According to HSE06+D3, BTeS (space group P-1) has a directional harmonic mean hole mass ⟨1/m<sub>h</sub>*⟩⁻¹ of 0.467 m0.

According to SCAN+rVV10, Rb<sub>2</sub>ScAlF<sub>4</sub>Cl<sub>4</sub> (space group I4/mmm) has a directional harmonic mean hole mass ⟨1/m<sub>h</sub>*⟩⁻¹ of 1.612 m0 and an energy of mixing ΔE<sub>mix</sub> (reference states: RbScF<sub>2</sub>Cl<sub>2</sub> and RbAlF<sub>2</sub>Cl<sub>2</sub>, both in space group P4/mmm) of -14.59 meV per atom.

At the MS-PBEl level, HfPt<sub>2</sub>S<sub>2</sub>Se<sub>4</sub> (space group C2/m) (remark: doubtful) shows a directional harmonic mean hole mass ⟨1/m<sub>h</sub>*⟩⁻¹ of 0.740 m0.

At the rVV10 level, an isolated sheet of Bi<sub>2</sub>Sb<sub>2</sub>S<sub>3</sub>Te<sub>3</sub> (space group Pm) (number of layers: 1) shows a directional harmonic mean hole mass ⟨1/m<sub>h</sub>*⟩⁻¹ of 0.429 m0.

At the PBEsol level, SrZnO<sub>2</sub> (space group Pna2<sub>1</sub>) (remark: doubtful) shows a directional harmonic mean hole mass ⟨1/m<sub>h</sub>*⟩⁻¹ of 4.477 m0.

At the PBEsol level, Mg<sub>2</sub>Zn<sub>3</sub>Se<sub>4</sub>Te (space group R3m) shows a directional harmonic mean hole mass ⟨1/m<sub>h</sub>*⟩⁻¹ of 0.402 m0, an arithmetic mean of the Voigt and Reuss shear moduli of 18.16 GPa, an E<sub>VRH</sub> of 48.88 GPa, an elastic tensor component C<sub>11</sub> of 84.09 GPa and an elastic tensor component C<sub>12</sub> of 37.50 GPa.

At the PBEsol level, Cd<sub>4</sub>S<sub>2</sub>SeTe (space group Amm2) (remark: doubtful: the gap is so narrow that the bands may be inverted) shows a directional harmonic mean hole mass ⟨1/m<sub>h</sub>*⟩⁻¹ of 0.157 m0.

According to PBEsol, Rb<sub>2</sub>SrZn<sub>2</sub>Se<sub>4</sub> (space group C2/m) has a directional harmonic mean hole mass ⟨1/m<sub>h</sub>*⟩⁻¹ of 0.750 m0.

According to PBEsol, Ca<sub>4</sub>GeTe<sub>5</sub> (space group I4) has a directional harmonic mean hole mass ⟨1/m<sub>h</sub>*⟩⁻¹ of 0.723 m0.

According to r2SCAN, NaSnF<sub>2</sub>Br (space group P2<sub>1</sub>/m) has a directional harmonic mean hole mass ⟨1/m<sub>h</sub>*⟩⁻¹ of 1.262 m0.

According to r²SCAN+rVV10, CsLiPbSe<sub>2</sub> (space group C2/m) (remark: doubtful) has a directional harmonic mean hole mass ⟨1/m<sub>h</sub>*⟩⁻¹ of 2.050 m0.

At the PBEsol level, Y<sub>2</sub>ScAg<sub>3</sub>S<sub>6</sub> (space group P31m) shows a directional harmonic mean hole mass ⟨1/m<sub>h</sub>*⟩⁻¹ of 0.548 m0, an arithmetic mean of the Voigt and Reuss shear moduli of 19.75 GPa, an E<sub>VRH</sub> of 54.44 GPa, a highest Gamma-point phonon wavenumber of the calculated cell of 331.9 cm⁻¹, an energy of mixing ΔE<sub>mix</sub> (reference states: YAgS<sub>2</sub> and ScAgS<sub>2</sub>, both in space group P3m1) of 6.119 meV per atom and a Poisson's ratio (Hill) of 0.378.

At the rVV10 level, an isolated sheet of ScSe<sub>2</sub> (space group P-1) (number of layers: 1) (remark: doubtful) shows a directional harmonic mean hole mass ⟨1/m<sub>h</sub>*⟩⁻¹ of 0.829 m0.

At the PBEsol level, Ga2SSeTe (space group No. 9) shows a directional harmonic mean hole mass ⟨1/m<sub>h</sub>*⟩⁻¹ of 0.457 m0, an arithmetic mean of the Voigt and Reuss shear moduli of 18.65 GPa, an E<sub>VRH</sub> of 46.01 GPa, a Poisson's ratio (Hill) of 0.233 and a polycrystalline longitudinal elastic wave velocity v<sub>l</sub> of 3.340 km s⁻¹.

According to rVV10, an isolated sheet of WMoS<sub>3</sub>Se (space group P2/m) (2-layer) has a directional harmonic mean hole mass ⟨1/m<sub>h</sub>*⟩⁻¹ of 1.274 m0.

According to LDA, KNaLi<sub>4</sub>Ag<sub>2</sub>I<sub>8</sub> (space group Cm) has a directional harmonic mean hole mass ⟨1/m<sub>h</sub>*⟩⁻¹ of 1.476 m0.

At the r2SCAN level, Lu4Zr3TiO14 (space group R-3m) (remark: doubtful) shows a directional harmonic mean hole mass ⟨1/m<sub>h</sub>*⟩⁻¹ of 1.287 m0.

According to r²SCAN+D3(BJ), InAl<sub>4</sub>P<sub>2</sub>As<sub>3</sub> (space group Cm) has a directional harmonic mean hole mass ⟨1/m<sub>h</sub>*⟩⁻¹ of 0.301 m0.

At the vdW-DF-cx level, Ge<sub>2</sub>SnCl<sub>8</sub> (space group C2/m) shows a directional harmonic mean hole mass ⟨1/m<sub>h</sub>*⟩⁻¹ of 0.899 m0.

At the MVS level, Ca<sub>3</sub>CdO<sub>2</sub>S<sub>2</sub> (space group Pmm2) (remark: doubtful) shows a directional harmonic mean hole mass ⟨1/m<sub>h</sub>*⟩⁻¹ of 0.782 m0.

According to r2SCAN, Mg2ZnN2 (space group C2/m) (remark: doubtful) has a directional harmonic mean hole mass ⟨1/m<sub>h</sub>*⟩⁻¹ of 1.592 m0.

According to r2SCAN, Ga2SiTe (space group I-42d) has a directional harmonic mean hole mass ⟨1/m<sub>h</sub>*⟩⁻¹ of 0.166 m0, an arithmetic mean of the Voigt and Reuss shear moduli of 35.61 GPa, an E<sub>VRH</sub> of 88.50 GPa, an elastic tensor component C<sub>11</sub> of 90.78 GPa, an elastic tensor component C<sub>12</sub> of 40.55 GPa and an elastic tensor component C<sub>13</sub> of 40.13 GPa.

At the mTASK level, Sr2Te5Se (space group Cmm2) shows a directional harmonic mean hole mass ⟨1/m<sub>h</sub>*⟩⁻¹ of 1.486 m0 and a median ħω of optical transitions of 4.044 eV.

According to LDA, HfSn<sub>2</sub>SiO<sub>8</sub> (space group Immm) has a directional harmonic mean hole mass ⟨1/m<sub>h</sub>*⟩⁻¹ of 1.601 m0.

At the MS-PBEl level, Cs2RbKCd4P4 (space group C2/m) shows a directional harmonic mean hole mass ⟨1/m<sub>h</sub>*⟩⁻¹ of 0.120 m0.

At the r²SCAN+D3(BJ) level, W<sub>4</sub>S<sub>6</sub>TeSe (space group Pm) shows a directional harmonic mean hole mass ⟨1/m<sub>h</sub>*⟩⁻¹ of 0.768 m0, an arithmetic mean of the Voigt and Reuss shear moduli of 40.73 GPa, an E<sub>VRH</sub> of 98.74 GPa, an energy of mixing ΔE<sub>mix</sub> (reference states: W<sub>2</sub>S<sub>3</sub>Se and W<sub>2</sub>S<sub>3</sub>Te, both in space group P2/m) of 2.680 meV per atom and a Poisson's ratio (Hill) of 0.212.

At the r2SCAN level, SnCdHg<sub>2</sub>S<sub>4</sub> (space group I-4) shows a directional harmonic mean hole mass ⟨1/m<sub>h</sub>*⟩⁻¹ of 0.997 m0.

According to PBEsol, Ga<sub>2</sub>NP (space group P1) (remark: doubtful: it relaxed to a cell whose proportions differ from the given one's by over 8%) has a directional harmonic mean hole mass ⟨1/m<sub>h</sub>*⟩⁻¹ of 0.430 m0.

At the PBEsol level, RbLiSnBr6 (space group P312) (remark: doubtful) shows a directional harmonic mean hole mass ⟨1/m<sub>h</sub>*⟩⁻¹ of 1.697 m0.

According to rev-vdW-DF2, ZrNI (space group P4/nmm) has a directional harmonic mean hole mass ⟨1/m<sub>h</sub>*⟩⁻¹ of 0.449 m0.

At the PBEsol level, Cd2Zn3HgS3Se3 (space group Cm) shows a directional harmonic mean hole mass ⟨1/m<sub>h</sub>*⟩⁻¹ of 0.196 m0, a median ħω of optical transitions of 5.037 eV and an energy of mixing ΔE<sub>mix</sub> (reference states: Cd<sub>2</sub>Hg<sub>4</sub>S<sub>3</sub>Se<sub>3</sub> and Cd<sub>2</sub>Zn<sub>4</sub>S<sub>3</sub>Se<sub>3</sub>, both in space group Cm) of 3.845 meV per atom.

According to r²SCAN+D3(BJ), an isolated sheet of ordered Hf<sub>0.25</sub>Zr<sub>0.75</sub>Se<sub>2</sub> (space group R-3m) (2-layer) has a directional harmonic mean hole mass ⟨1/m<sub>h</sub>*⟩⁻¹ of 0.200 m0.